Within HSE03+SOC, the CaCuSb (112̄0) surface in P6₃/mmc, #194 (8.8 Å film) is found to have an EA of 2.95 eV.